Calculated properties

r²SCAN run on amorphous indium zinc oxide with an atomic In:Zn ratio of 5:1, O atom (bonded to 3 In and 1 Zn at 2.12 to 2.35 Å), defect-free quenched configuration #4 (remark: such values missed their lab check; a learned potential made the glass) finished: ¹⁷O QCC (C_Q) = -3.32 MHz, electric-field-gradient (EFG) asymmetry η = 0.57
HSE06 on r²SCAN geometries run on amorphous gallium zinc oxide with an atomic Ga:Zn ratio of 1:2, O atom (bonded to 2 Ga and 1 Zn; 2.50 Å from the defect) at an O vacancy (charge +2; the missing O was bonded to 2 Ga and 1 Zn; nearest metals Zn at 2.8 Å, Ga at 2.9 Å, Ga at 3.0 Å, Zn at 3.0 Å and Ga at 3.3 Å) (remark: such values missed their lab check; a learned potential made the glass; includes a lasting rearrangement of the glass) finished: ¹⁷O QCC (C_Q) = 4.22 MHz
r²SCAN run on amorphous In-Zn oxide (In:Zn = 2:1), O atom (bonded to 1 In and 3 Zn; to 2 In and 3 Zn without the defect; 2.81 Å from the defect) at an O vacancy (charge +2; the missing O was bonded to 1 In and 3 Zn; nearest metals Zn at 1.8 Å, Zn at 2.0 Å, In at 2.7 Å, Zn at 2.7 Å and In at 3.3 Å) (remark: such values missed their lab check; a learned potential made the glass) finished: ¹⁷O QCC (C_Q) = 2.29 MHz, electric-field-gradient (EFG) asymmetry η = 0.85
HSE06 on r²SCAN geometries run on amorphous indium gallium oxide with an atomic In:Ga ratio of 1:5, O atom (bonded to 3 Ga; to 1 In and 2 Ga without the defect; 2.49 Å from the defect) at an O vacancy with two H 3.9 and 4.1 Å away (charge 0; as two H on metals; the missing O was bonded to 3 Ga; the metals nearest to the vacant site are Ga at 2.1 Å, Ga at 2.1 Å, Ga at 2.8 Å, Ga at 2.9 Å and Ga at 2.9 Å) (remark: such values missed their lab check; a learned potential made the glass; includes a lasting rearrangement of the glass) finished: ¹⁷O QCC (C_Q) = 6.52 MHz
HSE06 on r²SCAN geometries run on amorphous indium gallium oxide with an atomic In:Ga ratio of 1:2, O atom (bonded to 2 In and 2 Ga at 1.92 to 2.27 Å), defect-free quenched configuration #5 (remark: such values missed their lab check; a learned potential made the glass; the sign means little, as η is near 1) finished: ¹⁷O QCC (C_Q) = 1.27 MHz
HSE06 on r²SCAN geometries run on amorphous indium zinc oxide with an atomic In:Zn ratio of 1:2, O atom (bonded to 2 In and 2 Zn at 1.96 to 2.23 Å), defect-free quenched configuration #5 (remark: such values missed their lab check; a learned potential made the glass) finished: ¹⁷O QCC (C_Q) = 2.95 MHz
HSE06 on r²SCAN geometries run on a-In–Ga–Zn–O with cation ratio In:Ga:Zn = 4:1:1, O atom (bonded to 2 In and 1 Ga; 3.15 Å from the defect) at an O vacancy holding one H (charge +1; as H on metal; the missing O was bonded to 3 In; nearest metals In at 2.1 Å, In at 2.2 Å, In at 2.9 Å, In at 3.7 Å and In at 3.7 Å) (remark: such values missed their lab check; a learned potential made the glass) finished: ¹⁷O QCC (C_Q) = 4.29 MHz
LAK on r²SCAN geometries run on a-In–Ga–Zn–O with cation ratio In:Ga:Zn = 3:1:1, O atom (of a hydroxyl; neighbours Zn at 1.94 Å (which has 4 O), In at 2.29 Å (5 O), In at 2.33 Å (6 O); H at 0.969 Å; 0.97 Å from the defect) at interstitial H (charge +1; as a hydroxyl; nearest metals Zn at 2.3 Å, Zn at 2.5 Å, In at 2.6 Å, In at 2.8 Å and In at 2.8 Å) (remark: such values missed their lab check; a learned potential made the glass; includes a lasting rearrangement of the glass) finished: ¹⁷O QCC (C_Q) = -6.76 MHz, electric-field-gradient (EFG) asymmetry η = 0.61
r²SCAN run on amorphous In-Ga-Zn oxide (In:Ga:Zn = 5:1:3), O atom (bonded to 1 In and 3 Zn; 3.14 Å from the defect) at interstitial H (charge -1; as H on metal; nearest metals Zn at 1.7 Å, In at 1.9 Å, Zn at 2.5 Å, Ga at 2.9 Å and In at 3.2 Å) (remark: such values missed their lab check; a learned potential made the glass; usually not the lowest form at this charge) finished: ¹⁷O QCC (C_Q) = 2.35 MHz, electric-field-gradient (EFG) asymmetry η = 0.17
r²SCAN run on amorphous indium zinc oxide with an atomic In:Zn ratio of 1:1, O atom (bonded to 3 In and 1 Zn at 1.93 to 2.31 Å), defect-free quenched configuration #5 (remark: such values missed their lab check; a learned potential made the glass) finished: ¹⁷O QCC (C_Q) = 2.22 MHz, electric-field-gradient (EFG) asymmetry η = 0.51
HSE06 on r²SCAN geometries run on amorphous Ga-Zn oxide (Ga:Zn = 5:1), O atom (bonded to 3 Ga at 1.84 to 1.97 Å), defect-free, quenched sample 6 (remark: such values missed their lab check; a learned potential made the glass) finished: ¹⁷O QCC (C_Q) = 6.49 MHz
HSE06 on r²SCAN geometries run on amorphous gallium zinc oxide with an atomic Ga:Zn ratio of 2:1, O atom (bonded to 2 Ga and 2 Zn; to 1 Ga and 2 Zn without the defect; 2.75 Å from the defect) at interstitial H (charge -1; as H on metal; nearest metals Ga at 1.6 Å, Zn at 2.5 Å, Zn at 3.0 Å, Zn at 3.1 Å and Zn at 3.2 Å) (remark: such values missed their lab check; a learned potential made the glass; usually not the lowest form at this charge; the sign means little, as η is near 1) finished: ¹⁷O QCC (C_Q) = 2.32 MHz
LAK on r²SCAN geometries run on a-In–Ga–Zn–O with cation ratio In:Ga:Zn = 1:3:6, O atom (bonded to 1 In, 1 Ga and 1 Zn; 2.99 Å from the defect) at an O vacancy holding two H (charge 0; as two H on metals; the missing O was bonded to 1 Ga and 3 Zn; nearest metals Ga at 1.6 Å, Zn at 2.1 Å, Zn at 2.2 Å, Zn at 2.7 Å and Zn at 3.4 Å) (remark: such values missed their lab check; a learned potential made the glass) finished: ¹⁷O QCC (C_Q) = 4.48 MHz
HSE06 on r²SCAN geometries run on amorphous indium gallium oxide with an atomic In:Ga ratio of 2:1, O atom (bonded to 1 In and 2 Ga at 1.92 to 2.06 Å), defect-free quenched configuration #5 (remark: such values missed their lab check; a learned potential made the glass) finished: ¹⁷O QCC (C_Q) = 6.40 MHz
HSE06 on r²SCAN geometries run on amorphous gallium zinc oxide with an atomic Ga:Zn ratio of 1:5, O atom (bonded to 1 Ga and 3 Zn at 1.93 to 2.16 Å), defect-free quenched configuration #6 (remark: such values missed their lab check; a learned potential made the glass; the sign means little, as η is near 1) finished: ¹⁷O QCC (C_Q) = 4.13 MHz
LAK on r²SCAN geometries run on amorphous gallium zinc oxide with an atomic Ga:Zn ratio of 1:1, O atom (bonded to 1 Ga and 2 Zn; 2.75 Å from the defect) at an O vacancy (charge +2; the missing O was bonded to 4 Zn; nearest metals Zn at 2.3 Å, Zn at 2.5 Å, Zn at 2.7 Å, Zn at 2.7 Å and Ga at 3.3 Å) (remark: such values missed their lab check; a learned potential made the glass) finished: ¹⁷O QCC (C_Q) = 5.42 MHz
r²SCAN run on amorphous indium gallium oxide with an atomic In:Ga ratio of 3:1, O atom (neighbours Ga at 1.86 Å (which has 5 O), In at 2.19 Å (6 O), In at 2.23 Å (4 O), In at 2.24 Å (6 O); 3.26 Å from the defect) at an O vacancy holding one H (charge -1; as H on metal; the missing O was bonded to 4 In; nearest metals In at 2.0 Å, In at 2.3 Å, In at 2.3 Å, In at 2.3 Å and In at 3.6 Å) (remark: such values missed their lab check; a learned potential made the glass; it may ionize in a larger cell; metals trap two of the electrons, and in HSE06 such forms are almost never as stable as charge +1; the sign means little, as η is near 1) finished: ¹⁷O QCC (C_Q) = -2.58 MHz, electric-field-gradient (EFG) asymmetry η = 0.95
r²SCAN run on a-In–Ga–Zn–O with cation ratio In:Ga:Zn = 1:1:4, O atom (bonded to 1 In and 3 Zn; 2.47 Å from the defect) at interstitial H (charge +1; as a hydroxyl; nearest metals Zn at 2.4 Å, Zn at 2.4 Å, Zn at 2.5 Å, Zn at 2.7 Å and In at 2.7 Å) (remark: such values missed their lab check; a learned potential made the glass) finished: ¹⁷O QCC (C_Q) = 3.96 MHz, electric-field-gradient (EFG) asymmetry η = 0.27
HSE06 on r²SCAN geometries run on amorphous In-Ga-Zn oxide (In:Ga:Zn = 1:4:1), O atom (bonded to 1 In and 2 Ga; 3.28 Å from the defect) at an O vacancy (charge +2; the missing O was bonded to 1 Ga and 2 Zn; nearest metals Ga at 2.2 Å, Zn at 2.4 Å, Zn at 2.6 Å, Ga at 3.2 Å and Ga at 3.5 Å) (remark: such values missed their lab check; a learned potential made the glass; includes a lasting rearrangement of the glass) finished: ¹⁷O QCC (C_Q) = 6.21 MHz
r²SCAN run on amorphous In-Ga-Zn oxide (In:Ga:Zn = 3:2:1), O atom (bonded to 1 In, 2 Ga and 1 Zn at 1.86 to 2.32 Å), defect-free, quenched sample 5 (remark: such values missed their lab check; a learned potential made the glass) finished: ¹⁷O QCC (C_Q) = -3.21 MHz, electric-field-gradient (EFG) asymmetry η = 0.82
r²SCAN run on a-In–Ga–Zn–O with cation ratio In:Ga:Zn = 2:1:1, O atom (bonded to 2 In and 2 Zn; 3.52 Å from the defect) at an O vacancy with one H 2.6 Å away (charge -1; as H on metal; the missing O was bonded to 2 In and 2 Zn; the metals nearest to the vacant site are Zn at 1.6 Å, In at 1.9 Å, In at 2.1 Å, Zn at 2.5 Å and Zn at 3.5 Å) (remark: such values missed their lab check; a learned potential made the glass; metals trap two of the electrons, and in HSE06 such forms are almost never as stable as charge +1) finished: ¹⁷O QCC (C_Q) = -2.67 MHz, electric-field-gradient (EFG) asymmetry η = 0.42
r²SCAN run on amorphous indium zinc oxide with an atomic In:Zn ratio of 1:3, O atom (bonded to 1 In and 3 Zn; 3.05 Å from the defect) at interstitial H (charge -1; as a hydroxyl; nearest metals Zn at 2.3 Å, Zn at 2.5 Å, Zn at 2.7 Å, In at 2.7 Å and In at 2.7 Å) (remark: such values missed their lab check; a learned potential made the glass; it may ionize in a larger cell; metals trap two of the electrons, and in HSE06 such forms are almost never as stable as charge +1) finished: ¹⁷O QCC (C_Q) = 2.17 MHz, electric-field-gradient (EFG) asymmetry η = 0.79
LAK on r²SCAN geometries run on amorphous Ga₂O₃, O atom (bonded to 3 Ga; 3.85 Å from the defect) at an O vacancy holding one H (charge -1; as H on metal; the missing O was bonded to 3 Ga; nearest metals Ga at 1.7 Å, Ga at 1.7 Å, Ga at 2.0 Å, Ga at 3.3 Å and Ga at 3.3 Å) (remark: such values missed their lab check; a learned potential made the glass; metals trap two of the electrons) finished: ¹⁷O QCC (C_Q) = 5.04 MHz
LAK on r²SCAN geometries run on amorphous In₂O₃, O atom (bonded to 4 In; 3.60 Å from the defect) at two interstitial H from a split H2 (charge 0; as one H on metal and a hydroxyl; the metals nearest to either H are In at 1.7 Å, In at 2.7 Å, In at 2.8 Å, In at 2.9 Å and In at 3.2 Å) (remark: such values missed their lab check; a learned potential made the glass; includes a lasting rearrangement of the glass) finished: ¹⁷O QCC (C_Q) = -2.71 MHz